First-principles data

At the PBEsol level, Zr₅CSb₃(0001) (space group P6₃/mcm) shows a WF of 3.35 eV.
At the r2SCAN level, the barium samarium platinum oxide BaSm₂PtO₅ (space group P4/mbm) shows a volumetric mass density of 8.94 g/cm3 and a signed distance to the hull of all other phases (positive above) of -32 meV atom⁻¹.